DFT results

compound; space group; method; dNN(Mg–S) [Å]; dNN(Np–S) [Å]; dNN(Li–S) [Å]
monoclinic Li₂MgNpS₄; P2/m; DFT-r2SCAN; 2.63; 2.64; 2.65